Compound, System, Method, Remark, Impurity segregation energy with respect to the substitutional position in bulk Rh (negative = attractive) [eV]
Ag at the Σ9 (221)[1-10] symmetric tilt grain boundary in fcc Rh, "substituting for Rh 1.7 Å from the boundary plane, one solute atom per 0.87 nm²", r2SCAN, this method missed its lab check, -0.35